Computed values

TASK gives interstitial oxygen near the SiO2-on-Si0.75Ge0.25(001) interface, Si0.75Ge0.25 strained to Si (0.8 Å into the Si0.75Ge0.25 from interface 2, 2 Si neighbours at charge 0, 2 Si at charge -2) (remark: one site in one model; a metastable level in HSE06; its rebonding leaves an atom further out short of a bond; the same calculation in HSE06 missed its lab check) a (-1/-2) charge transition level above the VBM of Si0.75Ge0.25 of 0.30 eV.
transition-state theory on r2SCAN+rVV10 gives the reaction La-O + H2 → La-H + H-O of one molecule with one La-O bond in amorphous La2O3 (at one 2.41 Å bond picked as typical, with the attacked La bonded to 7 O, and the leaving O to 3 La at angles of 104° and 122° to the bond) (remark: not checked against measurements; a learned potential made the glass; other bonds change too; the search is unsure in glasses with a metal; the attacked bond doesn't fully break; the product is barely a minimum; no tunnelling or back reaction) a log10 of the first-order rate constant in s⁻¹ at 400 °C for a molecule adjacent to the bond of 10.1 and a log10 of the first-order rate constant in s⁻¹ at 900 °C for a molecule adjacent to the bond of 11.2.
ωB97M-V//ωB97X-D3(BJ) gives the gas-phase ligand-exchange reaction SiH2I2 + In(CH3)3 → SiHI2CH3 + InH(CH3)2 (remark: not checked against measurements) a heat of reaction ΔH at 298 K of -38.5 kJ mol⁻¹, a Gibbs free energy of reaction at 100 °C and 1 bar of -36.0 kJ mol⁻¹, a Gibbs free energy of reaction at 200 °C and 1 bar of -35.9 kJ mol⁻¹, a Gibbs free energy of reaction at 300 °C and 1 bar of -36.0 kJ mol⁻¹ and a Gibbs free energy of reaction at 400 °C and 1 bar of -36.1 kJ mol⁻¹.
transition-state theory with Eckart tunneling on PBE0-D3(BJ)//ωB97X-D3(BJ) gives the gas-phase ligand-exchange reaction NbH3F2 + SiH4 → NbH4F + SiH3F (remark: not checked against measurements) a log₁₀ of the rate coefficient in cm³ molecule⁻¹ s⁻¹ at 100 °C in the high-pressure limit of -25.7, a log₁₀ of the rate coefficient in cm³ molecule⁻¹ s⁻¹ at 200 °C in the high-pressure limit of -23.1, a log₁₀ of the rate coefficient in cm³ molecule⁻¹ s⁻¹ at 300 °C in the high-pressure limit of -21.4 and a log₁₀ of the rate coefficient in cm³ molecule⁻¹ s⁻¹ at 400 °C in the high-pressure limit of -20.2.
ωB97M-V/SMD//B3LYP-D4 predicts that the H3PO4-assisted Si(OH)3-NHSi(NH2)3 + H2O reaction (aqueous Si–N cleavage, silicon nitride cluster model) (plus 3 explicit H2O, etchant conc. 1 M, proceeding associatively) (remark: this method missed its lab check) has a reactant complex (RC) electronic energy relative to infinitely separated reactants of -99.3 kJ mol⁻¹, an electronic energy of the first saddle point (Si–O bond formation) measured from the separated reactants of -48.6 kJ mol⁻¹, a ΔE_elec of the first intermediate (adduct) vs. separated reactants of -54.7 kJ mol⁻¹, an electronic energy of TS2 (H transfer) relative to the separated reactants of -30.7 kJ mol⁻¹, an electronic energy of the addition intermediate Int2 relative to the separated-reactant asymptote of -30.4 kJ mol⁻¹ and a third-step (H transfer) transition-state electronic energy relative to the reactants at infinite separation of -26.6 kJ mol⁻¹.
PBEsol predicts that the band of the bend of NH bonded to Hf and Si (one mode per cell) at the reacting site after the step N-H* + N-Hf(NH2)3* → (N)2Hf(NH2)2* + NH3 (earlier: HfCl4 binds at N-H and loses Cl as HCl, then NH3 replaces the grafted group's Cl with NH2, releasing HCl (three times)) on (0001)-oriented β-Si3N4 with 6.0 NH2 and 6.0 NH surface species per nm² (cell area 1.5 nm²) (remark: not checked against measurements; the product may have lower forms; rough, from few k-points) has an IR intensity per cell summed over both in-plane directions of 350 km/mol.
LAK on r2SCAN geometries gives an O atom (bonded to 1 In and 2 Ga; 2.82 Å from the defect) at an O vacancy holding one H (charge +1; as H on metal; the missing O was bonded to 2 In and 1 Ga; nearest metals Ga at 1.7 Å, In at 2.1 Å, In at 2.3 Å, Ga at 3.4 Å and Ga at 3.5 Å) in indium gallium oxide (amorphous, 1 In per 2 Ga) (remark: such values missed their lab check; a learned potential made the glass) an oxygen-17 quadrupolar coupling C_Q of 4.92 MHz.
PBEsol on rescaled r2SCAN geometries gives B bound to the C vacancy in NbC (niobium(IV) carbide) (Fm-3m) (vacancy creation plus B insertion beside 6 Nb, B2H6 dissociating to supply B and give off H2, removed C at the pure element's chemical potential) (remark: not checked against measurements; the defect's cell may have distorted, which slightly raises its energy) an energy of solution ΔE_sol (ZPE not included) of 0.24 eV and a solution energy including r2SCAN zero-point energy of -0.07 eV.
PBEsol on HSE06 geometries gives oxygen-site nitrogen adjacent to yttrium-site germanium in cubic yttrium(III) oxide (S = 1/2 center of charge +1 and roughly C1 symmetry, on the Y site coordinated by 6 O at 2.28 Å on average) a total spin population on the Ge atoms of -0.01 electrons, a total spin population on the N atoms of 0.77 electrons, a total spin population on the O atoms of 0.23 electrons and a total spin population on the Y atoms of 0.01 electrons.
HSE06 predicts that sulfur-site bromine in rock-salt lead sulphide (each chemical potential set to the energy per atom of the pure element) (remark: not checked against measurements) has a formation energy for EF in the middle of the band gap of -0.28 eV, an equilibrium charge state for a mid-gap Fermi level of 1 e and a defect formation energy at the valence band maximum (q = +1) of -0.68 eV.
HSE06 predicts that a Si vacancy near the interface of SiO2 on 4H-SiC(1-100) (1.9 Å into the 4H-SiC from interface 1, at a site bonded to 4 C, Fermi level at the VBM of 4H-SiC, against Si) (remark: one site in one model; not checked against measurements) has a formation energy for a defect charge of -1 of 9.33 eV, a formation energy for a defect charge of -2 of 11.77 eV, a formation energy for a defect charge of -3 of 14.80 eV and a formation energy for a defect charge of -4 of 18.47 eV.
ωB97M-V/SMD//B3LYP-D4 predicts that Si-O bond breaking by HF2⁻(aq) in SiO2 modeled as a SiF3-OSiH3 cluster (plus 3 explicit H2O, etchant conc. 1 M, proceeding associatively) (remark: this method missed its lab check) has a Gibbs free energy of the first transition state (Si-F bond formation and H transfer) relative to the separated reactants at 25 °C of 16.4 kJ mol⁻¹.
r2SCAN-D4//ωB97X-D3(BJ) gives the gas-phase protolysis In(NH2)Cl2 + NH3 → In(NH2)2Cl + HCl a heat of reaction ΔH at 298 K of 100.1 kJ mol⁻¹.
r2SCAN on HSE06 geometries gives hafnium-site silicon adjacent to hafnium-site scandium in monoclinic hafnium dioxide (P21/c) (charge -2, spin 1/2, about C1 symmetry, nucleus: O with 1 Si at 1.68 Å and 2 Hf at 2.11 to 2.19 Å, 1.68 Å from the atom with the most spin) (remark: in a test radical the isotropic part was over 25% off the all-electron value) a ¹⁷O hyperfine coupling (Axx + Ayy + Azz)/3 of -66.9 MHz and a uniaxial hyperfine constant b of the oxygen-17 nucleus (A∥ = a + 2b) of -8.31 MHz.
r²SCAN predicts that interstitial H near the interface of HfO2 on Ga-terminated GaAs(001) (0.1 Å into the GaAs from interface 2, the lower cation-terminated (001) face of GaAs against HfO2, bonded to 1 O at charge +1, bonded to 1 Ga + 1 Hf at charge -1) (remark: one site in one model; one charge is only metastable; the H stays a proton, with its electrons on the stack's own atoms; the same calculation in HSE06 missed its lab check) has a (+1/0) charge transition level above the VBM of GaAs of 0.88 eV.
HSE06 predicts that Zr on Al's site next to a vacancy of N in wurtzite AlN (P63mc) (charge 0, spin 1, about Cs symmetry, nucleus: N with 4 Al at 1.90 to 1.94 Å and 1 Zr at 2.86 Å, 2.86 Å from the atom with the most spin) has an isotropic ¹⁴N hfcc of 8.53 MHz, a dipolar hyperfine coupling T of ¹⁴N (A∥ = A_iso + 2T) of 0.90 MHz, a ¹⁴N quadrupole coupling constant e²qQ/h of 0.67 MHz, a η of 0.09, a net spin within the atom's Voronoi cell of 0.054 electrons and a s-orbital spin population in the atom's PAW sphere of 0.006 electrons.
PBEsol predicts that N diffusion along the coincidence interface of Mo(110) with N-terminated WC-type TaN(0001) (15:14 coincidence cell, rotation angle 0.4°, TaN strained by 1.4% and -0.7%) (remark: the same calculation in r2SCAN missed its lab check; an idealized interface) has a Q = E_f + Em along [-111] (E_f = 0 if no defect must form) of 2.35 eV, a Q = E_f + Em along [1-12] (E_f = 0 if no defect must form) of 2.35 eV, a change in diffusion activation energy from bulk to boundary (direction of lowest activation energy) of 1.56 eV and a difference between grain-boundary and bulk activation energies plus segregation energy (lowest-barrier direction) of -0.47 eV.
LAK ΔSCF on r2SCAN geometries gives a Ga atom (neighbours O at 1.82, 1.85 and 1.86 Å; H at 1.56 Å; nearest metal Ga at 3.02 Å; 1.56 Å from the defect) at an O vacancy holding one H (charge +1; as H on metal; the missing O was bonded to 2 In and 2 Ga; nearest metals Ga at 1.9 Å, In at 2.3 Å, Ga at 2.4 Å, In at 2.5 Å and Ga at 3.4 Å) in indium gallium oxide (amorphous, 3 In per 1 Ga) (remark: not checked against measurements; a learned potential made the glass; the structure isn't a minimum in HSE06; includes a lasting rearrangement of the glass; without the cell's charged background, about 0.2 eV higher per unit of positive charge) a Ga 2p core-level binding energy shift relative to the Ga average in the defect-free film of -0.11 eV.
HSE06 + one-dimensional multiphonon theory gives tin-site nickel in tetragonal rutile tin(IV) oxide (N↑ − N↓ equivalent to 3 μB at q = -1 and 2 μB at q = -2) (remark: the spin is unsure; other routes probably dominate; such values missed their lab check badly, and real capture can be far faster) a direct nonradiative multiphonon electron capture cross section at T = 300 K, initial charge state -1 of 1.4e-20 cm², a direct nonradiative multiphonon electron capture cross section at T = 150 K, initial charge state -1 of 6e-21 cm², a direct nonradiative multiphonon electron capture cross section at T = 450 K, initial charge state -1 of 2e-20 cm², a Cn (300 K, direct multiphonon capture, defect charge q = -1 before capture) of 3.5e-13 cm³/s, an activation energy of the electron capture cross-section near 300 K, charge state -1 of 0.02 eV and a hole capture cross section by direct multiphonon emission at 300 K for the defect in charge state -2 of 3.5e-18 cm².
transition-state theory with Eckart tunneling on PW6B95-D3(BJ)//ωB97X-D3(BJ) gives gas-phase CH4 activation by Ru(CH2CHCH2)2 through oxidative addition to yield RuH(CH2CHCH2)2(CH3) (remark: the same calculation in ωB97M-V missed its lab check on rates; may be far slower at low pressure) a log₁₀ of the rate coefficient in cm³ molecule⁻¹ s⁻¹ at 100 °C in the high-pressure limit of -18.7, a log₁₀ of the rate coefficient in cm³ molecule⁻¹ s⁻¹ at 200 °C in the high-pressure limit of -17.6, a log₁₀ of the rate coefficient in cm³ molecule⁻¹ s⁻¹ at 300 °C in the high-pressure limit of -16.8 and a log₁₀ of the rate coefficient in cm³ molecule⁻¹ s⁻¹ at 400 °C in the high-pressure limit of -16.2.
HISS + transition-state theory with r2SCAN prefactors predicts that interstitial H in amorphous In-Ga-Zn oxide (In:Ga:Zn = 5:1:6) (162-atom sample no. 5) (remark: a learned potential made the glass; the activation energy is too high, to judge by measurements) has a log10 diffusion coefficient (cm²/s) of the defect with charge +1 at T = 100 °C of -16.1.
RPBE gives Al-site Zn at the [1-10] symmetric tilt Σ3 (112) grain boundary in CsCl-type IrAl (A = 0.88 nm² per solute) (remark: not checked against measurements) a change in Griffith work of interfacial separation per solute atom (Rice-Wang, negative if embrittling), solute at the energetically preferred site on either fracture surface of 0.07 eV.
optB88-vdW//rev-vdW-DF2 predicts that WO2Cl2 at Si-terminated WSi2(112) (tetragonal polymorph) precovered by 4.8 CH3 per nm² (surface cell area 1.24 nm²) (remark: the same calculation in rev-vdW-DF2 missed its lab check on clean surfaces; the surface itself rearranges; the layer rearranges into a higher form than its reference, and a lower one may exist) has a ΔE_ads (negative for stable adsorption) of -1.27 eV.
r²SCAN predicts that substitutional Be on the Ti site in amorphous Ti38B25N37 (site-averaged) (remark: not checked against measurements; a learned potential made the glass; some hops differ from the host atom's; only 2 sites gave a value; sites were chosen for an easy hop of the host's atom) has an impurity–vacancy binding energy with a neighboring V_Ti (positive values mean attraction) of 0.11 eV and a relative activation energy for vacancy hopping vs Ti (barrier difference less binding) of -0.78 eV.